Formula  System  Functional  Effective coordination number of N  Mean bond length of N [Å]
(Ga, Gd) co-doped layered hexagonal AlN with 12.5% Ga and 12.5% Gd on the cation sites, layers held flat  0 GPa, Al$_{36}$Ga$_6$Gd$_6$N$_{48}$ quasirandom supercell, single configuration  r2SCAN+rVV10  4.1  1.972